DFT results

DFT-HSE06 run on TlSbBr4 (#15) finished: calculated energy gap = 2.9 eV